DFT results

## a-SiO$_2$ with 4.1 surface OH sites per nm², band of the wag of CH2 bonded to C and Si (mixed with the rock of CH3 bonded to C; one mode per cell) at the reacting site before the step O-H* + O-Si(nPr)Cl2* → (O)2Si(nPr)Cl* + HCl (earlier: Si(nPr)Cl3 binds at O-H and loses Cl as HCl), 1.5 nm² cell
PBEsol results
remark: not checked against measurements; one small patch, and a learned potential made the glass
infrared intensity I$_⊥$ (per cell, field perpendicular to the surface plane): 1.3 km/mol